Computed values

r2SCAN+U run on Fr₂NaCeBr₆ in Fm-3m, no. 225 finished: cell volume per atom = 38.9 Å³/atom
r2SCAN shifted to the HSE06 gap with spin–orbit coupling run on Na₄CaU₃N₈ in R-3m, no. 166 finished: no(589 nm) = 3.00, refractive index nc at 589 nm = 2.31
r2SCAN+U shifted to the HSE06 gap run on Sr₃Fe₂WO₉ in C2/m, no. 12 finished: index of refraction along b at a wavelength of 589 nm = 2.27, n(589 nm) at 48° from the a axis = 2.28, refractive index at 589 nm at 29° to the c axis = 2.29
r2SCAN meta-GGA run on Sr₃Pd₄Si₂ in C2/m, no. 12 finished: Drude plasma frequency = 3.18 eV, vF,rms = 4.30 ×10⁵ m/s, product of resistivity and mean free path = 22.7 ×10⁻¹⁶ Ω m², minimum plasma frequency = 1.67 eV, ωp,max = 4.03 eV, ρλ product along the best axis = 14.3 ×10⁻¹⁶ Ω m²
r2SCAN meta-GGA run on Mg4AuGe in P4/mmm finished: mean ε2 over 800–2500 nm (interband only, no Drude term) = 27
r2SCAN meta-GGA run on Pd₆Au₅Bi in Immm, no. 71 finished: Drude plasma frequency = 4.55 eV, vF,rms = 6.70 ×10⁵ m/s, product of resistivity and mean free path = 16.7 ×10⁻¹⁶ Ω m², minimum plasma frequency = 4.03 eV, ωp,max = 5.31 eV, ρλ product along the best axis = 12.9 ×10⁻¹⁶ Ω m²
r2SCAN meta-GGA run on Y₆Zn₂₃C in Fm-3m, no. 225 finished: Y–C nearest-neighbor distance = 2.47 Å, distance between nearest zinc atoms = 2.56 Å
r2SCAN meta-GGA run on Sr₂B₂O₅ (distrontium diborate) in P-1, no. 2 finished: computed band gap = 4.61 eV